| Compound | Case | Method | Remark | Result |
|---|---|---|---|---|
| HCl attack on a SiF3-OSi(OH)3 cluster representing SiO2 with Si–O bond rupture in aqueous medium | 3 extra explicit H2O, [preassociated etchant] = 1 M, associative mechanism | ωB97M-V/C-PCM//B3LYP-D4 | this method missed its lab check | complexation free energy at 25 °C (reactant complex minus separated reactants) 16.8 kJ mol⁻¹; Gibbs energy of the first transition state relative to the separated reactants (Si-Cl forms and Si-O forms, 25 °C) 78.6 kJ/mol; ΔG for forming the first intermediate, an adduct, from the separate reactants at 25 °C 58.7 kJ mol⁻¹; ΔG of the second intermediate vs. separated reactants (adduct, 25 °C) 52.5 kJ mol⁻¹; free energy at 25 °C of the third activated complex (cleavage of the Si-O bond) with the separated reactants taken as zero 77.4 kJ mol⁻¹; Gibbs energy ΔG of the post-reactive complex relative to the reactants at infinite separation (25 °C) 73.2 kJ mol⁻¹ |
| aqueous cleavage of the Si-N bond of Si(NHSiH3)3-NH2 (a cluster model of silicon nitride) by NH2OH (by its O) | 3 additional explicit water molecules, 1 M etchant, associative mechanism | r2SCAN-D4/SMD//B3LYP-D4 | this method missed its lab check | complexation free energy at 25 °C (reactant complex minus separated reactants) 13.1 kJ mol⁻¹; G(TS1) − G(separated reactants) for Si–O formation at 25 °C 60.6 kJ mol⁻¹; G(adduct intermediate) − G(separated reactants) at 25 °C 9.4 kJ mol⁻¹; G(TS2) − G(separated reactants) for the Si–N bond-breaking step at 25 °C 16.1 kJ mol⁻¹; Gibbs energy ΔG of the post-reactive complex relative to the reactants at infinite separation (25 °C) -21.3 kJ mol⁻¹ |
| the aqueous cleavage of the Si-O bond of Si(OH)2F-OSi(OH)3 (a cluster model of SiO2) by water (helped by NH4⁺) | 3 further explicit waters, etchant at 1 mol/L, associative path | ωB97M-V/C-PCM//B3LYP-D4 | this method missed its lab check | complexation free energy at 25 °C (reactant complex minus separated reactants) 8.6 kJ mol⁻¹; G(TS1) − G(separated reactants) for Si–O formation at 25 °C 40.9 kJ mol⁻¹; ΔG for forming the first intermediate, an adduct, from the separate reactants at 25 °C 41.3 kJ mol⁻¹; ΔG of TS2 vs. separated reactants (H transfer, 25 °C) 64.1 kJ mol⁻¹; ΔG of the second intermediate vs. separated reactants (adduct, 25 °C) 58.0 kJ mol⁻¹; Gibbs energy ΔG of transition state 3 (hydrogen transfer step) with respect to infinitely separated reactants at 25 °C 67.1 kJ mol⁻¹ |
| aqueous cleavage of the Si-H bond of Si(OSiH3)(SiH3)(OH)-H (a cluster model of silicon with oxygen) by HF2⁻ | 3 additional explicit water molecules, 1 M etchant, associative mechanism | DLPNO-CCSD(T)/CBS//B3LYP-D4 plus ωB97M-V/SMD solvation | this method missed its lab check | complexation free energy at 25 °C (reactant complex minus separated reactants) 20.8 kJ mol⁻¹; G(TS1) − G(separated reactants) for Si–F formation at 25 °C 48.2 kJ mol⁻¹; G(adduct intermediate) − G(separated reactants) at 25 °C 31.0 kJ mol⁻¹; G_rel of the second TS (Si–H bond rupture with H transfer, 25 °C, zero at the isolated reactants) 50.2 kJ mol⁻¹; Gibbs energy ΔG of the post-reactive complex relative to the reactants at infinite separation (25 °C) -84.7 kJ mol⁻¹ |
| cleavage of the Ge–Si bond by aqueous H2F3⁻ in the Ge(SiH3)(OH)2-SiH3 cluster model of SiGe | with 3 extra water molecules treated explicitly, 1 mol L⁻¹ etchant, direct pathway involving no adduct | PBE0-D3(BJ)/SMD//B3LYP-D4 | this method missed its lab check | complexation free energy at 25 °C (reactant complex minus separated reactants) 14.3 kJ mol⁻¹; ΔG‡(TS1) from separated reactants for Ge–F formation, Ge–Si cleavage and H transfer at 25 °C 136.9 kJ mol⁻¹; ΔG(INT) relative to isolated reactants (bond cleaved, new group on central atom, T = 25 °C) 130.0 kJ mol⁻¹; TS2 free energy vs. free reactants (2 H transfers, 25 °C) 133.6 kJ mol⁻¹; Gibbs energy ΔG of the post-reactive complex relative to the reactants at infinite separation (25 °C) -1.9 kJ mol⁻¹ |
| HF attack on a Ge(SiH3)2F-SiH3 cluster representing SiGe with Ge–Si bond rupture in aqueous medium | 3 additional explicit water molecules, 1 M etchant, associative mechanism | ωB97M-V/C-PCM//B3LYP-D4 | this method missed its lab check | complexation free energy at 25 °C (reactant complex minus separated reactants) 28.9 kJ mol⁻¹; G(adduct intermediate) − G(separated reactants) at 25 °C 53.6 kJ mol⁻¹; G(TS2) − G(separated reactants) for Ge–Si bond breaking with H transfer at 25 °C 166.2 kJ mol⁻¹; Gibbs energy ΔG of the post-reactive complex relative to the reactants at infinite separation (25 °C) 1.4 kJ mol⁻¹ |
| rupture of the Si–F bond in SiH3-F by hydrolysis in aqueous medium with HF as promoter | 3 additional explicit water molecules, 1 M etchant, associative mechanism | PBE0-D3(BJ)/SMD//B3LYP-D4 | this method missed its lab check | complexation free energy at 25 °C (reactant complex minus separated reactants) 26.6 kJ mol⁻¹; G(adduct intermediate) − G(separated reactants) at 25 °C 23.0 kJ mol⁻¹; ΔG(separated reactants → TS2) for Si–F bond cleavage with 5 transfers of H at 25 °C 59.4 kJ mol⁻¹; Gibbs energy ΔG of the post-reactive complex relative to the reactants at infinite separation (25 °C) 40.2 kJ mol⁻¹ |
| neutral Ge–Si bond hydrolysis in GeH(GeH3)(SiH3)–SiH3 (SiGe cluster model) in water | adduct-free direct route in pure H₂O, 3 explicit waters in addition to the reactants | PBE0-D3(BJ)/SMD//B3LYP-D4 | this method missed its lab check | complexation free energy at 25 °C (reactant complex minus separated reactants) 17.4 kJ mol⁻¹; Gibbs free energy of the first transition state (Ge-O bond formation and Ge-Si bond cleavage) relative to the separated reactants at 25 °C 197.9 kJ mol⁻¹; ΔG(INT) relative to isolated reactants (bond cleaved, new group on central atom, T = 25 °C) 188.0 kJ mol⁻¹; Gibbs energy ΔG of the post-reactive complex relative to the reactants at infinite separation (25 °C) 44.2 kJ mol⁻¹ |